monolayer penta-PdS2 (free-standing) containing Pt_Pd by r2SCAN+rVV10 → most stable charge state for E_F at midgap 0.00 e
amorphous In-Ga-Zn oxide (In:Ga:Zn = 5:1:3), O atom (neighbours Zn at 1.88 Å (which has 4 O), Ga at 1.90 Å (4 O), Zn at 1.96 Å (4 O), Zn at 2.04 Å (4 O)), defect-free, quenched sample 2, 1 eV broadening, energy scale calibrated to ZnO's measured peak by r2SCAN with half a core hole (remark: not checked against measurements; a learned potential made the glass) → σ_peak (O K-edge absorption, 1st of 2 peaks) 1.31 Mb, oxygen K-edge photoabsorption cross section at peak 2 of 2 0.48 Mb
gaseous Rh(CNMe)⁻, singlet, anion of: (methyl isocyanide)rhodium by ωB97X-D3(BJ) → q_Hirshfeld(Rh) -0.52 e, Hirshfeld charge on the methyl isocyanide ligand -0.48 e
singly charged C5H10NO2S anion in the aqueous phase, singlet; ligand, in any protonation state: L-methioninate by B3LYP-D4/C-PCM with no outer waters → largest harmonic wavenumber 3567 cm⁻¹
molybdenum thermal ALD on the Mo(110) surface by alternating MoOCl3 and (CH3)2NNH2 pulses, doses: 10 Pa for 2 s then 100 Pa for 10 s, with 5 s purges by a mean-field microkinetic model on RPBE//rev-vdW-DF2 (worse than guessing on published processes) (remark: this model missed its lab check; saturation is unsure, as dense layers rebuild the surface; no growth of Mo; that may be false, as this functional puts deposition too far uphill; not yet steady) → net areal density of Mo atoms added per cycle at 200 °C 0.00 atoms/nm²
gas-phase dissociative electron attachment e⁻ + Mo(iPrCp)2H2 → Mo(iPrCp)2H⁻ + H by B2GP-PLYP-D3(BJ)//ωB97X-D3(BJ) (remark: not checked against measurements) → thermochemical threshold E_th(0 K) 1.96 eV
gas-phase ion-pair dissociation e⁻ + AsH2I → AsHI⁺ + H⁻ + e⁻ by ωB97M-V//ωB97X-D3(BJ) (remark: not checked against measurements) → thermochemical threshold E_th(0 K) 10.66 eV
gas-phase dissociative ionization e⁻ + MoO2Cl(NEtMe) → MoO2(NEtMe) + Cl⁺ + 2 e⁻ by ωB97M-V//ωB97X-D3(BJ) (remark: not checked against measurements) → thermochemical threshold E_th(0 K) 17.23 eV
amorphous MgSiO3 network, reaction Mg-O + H2O → Mg-OH + H-O of one molecule with one Mg-O bond, at one 1.97 Å bond picked for a low transition state and for a low product, with the attacked Mg bonded to 4 O, and the leaving O to 1 Si and 2 Mg at angles of 91° and 141° to the bond by PBE0-D3(BJ) on r2SCAN+rVV10 geometries (remark: a learned potential made the glass) → computed E_LUMO − E_HOMO at Γ for the starting cell without the molecule 6.43 eV, computed reactant-state energy gap of the cell at the Gamma point (molecule alongside) 6.63 eV
gaseous HfI(NMe2)2, name: bis(dimethylamido)iodohafnium by PBE0-D3(BJ)//ωB97X-D3(BJ) (remark: not checked against measurements) → first vertical ionization energy 6.08 eV, adiabatic ionization energy 5.92 eV, EA_ad 0.42 eV
Ir(111): cyclo[CH(O)CHCH2CHCHCH]* → cyclo[CH(O)CHCHCHCHCH]* + H* by rev-vdW-DF2 (remark: this method missed its lab check) → energy barrier for the surface reaction from the adsorbed initial state 0.67 eV
Si(nPr)Cl3 adsorbed on TiN(111), with a full layer of O in the places of the next N, and H on one O in three, undissociated, 1.08 molecules/nm² by r2SCAN+rVV10 (remark: an idealized termination) → substrate deformation energy E_def,sub 0.01 eV, adsorbate strain energy (distortion/interaction analysis) 0.02 eV, interaction energy between the deformed adsorbate and the deformed surface -0.77 eV, E_c^nl contribution to E_ads -0.50 eV